{"formula": "Hf2CoGe", "sg": "Amm2", "xc": "r2SCAN", "atomic volume [Å3/atom]": 17}
{"formula": "CaPd2Ag4", "sg": "I4/mmm", "xc": "r2SCAN", "distance between nearest palladium atoms [angstrom]": 2.71, "distance between nearest silver atoms [angstrom]": 2.75, "first-neighbor distance r(Ca–Ag) [angstrom]": 2.94}
{"formula": "La3BeVS7", "sg": "P6_3", "xc": "r2SCAN", "La 5d orbital occupancy per atom": 1.7, "La 4f orbital occupancy per atom": 0.2, "centroid of the occupied La 4f PDOS (E_VBM = 0) [eV]": -1.69, "V 3d orbital occupancy per atom": 3.7, "centroid of the occupied V 3d PDOS (E_VBM = 0) [eV]": -2.05, "S 3p orbital occupancy per atom": 4.7}
{"formula": "HfGe", "sg": "P63/mmc", "xc": "r2SCAN", "Hf 5d orbital occupancy per atom": 3.1, "E_F-referenced center of mass of the occupied Hf 5d partial DOS [eV]": -2.95, "Ge 4s orbital occupancy per atom": 1.3, "E_F-referenced center of mass of the occupied Ge 4s partial DOS [eV]": -9.62, "Ge 4p orbital occupancy per atom": 3.0, "E_F-referenced center of mass of the occupied Ge 4p partial DOS [eV]": -3.55}
{"formula": "LiLa2MnSe5", "sg": "Cmc2_1", "xc": "r2SCAN", "average Li Bader charge [e]": 0.89, "average La Bader charge [e]": 1.86, "average Mn Bader charge [e]": 1.11, "average Se Bader charge [e]": -1.14}
{"formula": "MgInVO4", "sg": "C2/m", "xc": "r2SCAN+U", "calculated smallest direct band-gap energy E_g,dir [eV]": 1.53}
{"formula": "Ta3WMo2", "sg": "P4/mmm", "xc": "r2SCAN", "Fermi-level density of states [per eV per atom]": 0.65}
{"formula": "Hf5MnRh4", "sg": "P4/mmm", "xc": "r2SCAN", "CIE 1976 lightness": 73, "color coordinate a*": 4, "b* coordinate in CIELAB colour space": 2, "CIELAB chroma C*": 4}